Formula & Case & Functional & Remark & Decadic logarithm of the uptake rate ratio r(Ru(0001))/r(SiOCH) at 150 °C & Decadic logarithm of the uptake rate ratio r(Ru(0001))/r(SiOCH) at 250 °C & Decadic logarithm of the uptake rate ratio r(Ru(0001))/r(SiOCH) at 350 °C \\
\hline
clean Ru(0001) vs. methylated amorphous SiO$_{2}$ as a proxy for SiOCH, with Si-CH$_{3}$ and OH densities of 2.8 and 1.4 nm⁻² & initial uptake of RuO4 with no inhibitor, p$_{precursor}$ = 10 Pa & transition-state theory on rev-vdW-DF2//r2SCAN+rVV10 (no better than guessing on published processes) & this method missed its lab check on sticking probabilities; first steps on ideal surfaces, not a film's selectivity; one patch of a glass that a learned potential made; the slab may have a lower form; this approach missed its lab check on selectivity; uptake on Ru(0001) may be too high; uptake on SiOCH may be too low & 13.8 & 11.9 & 10.6 \\